Computed values

Mg$_2$AlNO$_2$ [Cmc2$_1$, No. 36]; MS1; enthalpy of formation: -2.30 eV atom⁻¹
rubidium zinc antimonide (Rb$_4$ZnSb$_2$) [R-3m, No. 166]; PET-OMAD-S (machine-learned potential); enthalpy of formation: -0.40 eV atom⁻¹
Ti$_3$Ni$_2$Ag$_3$ intermetallic [P-62m, No. 189]; GGA-PBEsol; mean atomic volume: 14.9 A^3/atom
MgZn$_3$S$_3$Te [P3m1, No. 156]; r²SCAN-L; mean atomic volume: 22.5 A^3/atom
magnesium gallium nitride (Mg$_3$GaN) [Pm-3m, No. 221]; vdW-DF2; mean atomic volume: 16.3 A^3/atom
BeO2 [Pa-3]; HSE; calculated E$_{gap}$: 6.88 eV
Ti$_4$Al$_3$ intermetallic [I4/mmm, No. 139]; HSE12s; density of states N(E) averaged over approximately E$_F$ ± 0.2 eV: 0.884 states/eV per atom
magnesium zinc telluride (MgZnTe$_2$) [I-42d, No. 122], -0.5% isotropic strain within the (110) plane; r²SCAN; E(ε) − E(0): 0.358 meV atom⁻¹; direction-averaged in-plane stress σ$_{ip}$ (positive for tension): -0.371 GPa